Re impurity at the Sigma 11 (113) symmetric tilt boundary about [1-10] in fcc Cu, one solute atom per 0.85 nm² by DFT-PBEsol (remark: only its sign in r2SCAN was checked against measurements) -> Δ(2γ_int) per solute atom in the Rice-Wang model, solute in the as-cleaved position (negative = embrittling) 1.51 eV
Y at a Σ = 13 (431)[-111] symmetric tilt GB in body-centred cubic Mo, one solute atom per 1.01 nm² by RPBE (remark: only its sign in r2SCAN was checked against measurements) -> solute-induced change in the work of separation per solute atom in the Rice-Wang model, lowest-energy site on either fracture surface (negative = embrittling) -1.37 eV